Within DFT-r2SCAN, Sc4Co3Ga16 (space group P4/mmm) is found to have a partial DOS of Sc 3d states at E_F per eV and Sc atom of 0.25, a partial DOS of Co 3d states at E_F per eV and Co atom of 0.33, a partial DOS of Ga 4s states at E_F per eV and Ga atom of 0.018 and a partial DOS of Ga 4p states at E_F per eV and Ga atom of 0.10.
Ba2Pt4Ge3As (space group P-4m2, No. 115) was studied in DFT-r2SCAN, where its partial DOS of Ba 5d states at E_F per eV and Ba atom equals 0.45, its partial DOS of Pt 5d states at E_F per eV and Pt atom equals 0.34, its partial DOS of Ge 4s states at E_F per eV and Ge atom equals 0.058, its partial DOS of Ge 4p states at E_F per eV and Ge atom equals 0.58, its partial DOS of As 4s states at E_F per eV and As atom equals 0.032 and its partial DOS of As 4p states at E_F per eV and As atom equals 0.28.
Within DFT-r2SCAN, LaPd2Al9 (space group I41/amd, No. 141) is found to have a partial DOS of La 5d states at E_F per eV and La atom of 0.53, a partial DOS of La 4f states at E_F per eV and La atom of 0.20, a partial DOS of Pd 4d states at E_F per eV and Pd atom of 0.18 and a partial DOS of Al 3p states at E_F per eV and Al atom of 0.21.
Within DFT-r2SCAN, Eu2O2S (space group P-3m1) is found to have a partial DOS of Eu 5d states at E_F per eV and Eu atom of 0.046, a partial DOS of Eu 4f states at E_F per eV and Eu atom of 1.03, a partial DOS of O 2p states at E_F per eV and O atom of 0.13 and a partial DOS of S 3p states at E_F per eV and S atom of 0.27.